Calculated properties

Task: estimate the PBEsol result for Ta8CoPd3 [P4/mmm, tetragonal].
Answer: cell volume per atom 16.1 Å³ per atom

Q: What does SevenNet-l3i5 (machine-learned potential) give for ordered KTa0.25Nb0.75N2 [P-4, tetragonal]?
A: The cell volume per atom is 19.1 Å³ per atom.